Formula	Space group	Case	Theory	Ionization energy [eV]
GeSi3	P3m1	(11-20) surface, 3.9 Å film, hydrogen-capped	HSE06@PBE	6.01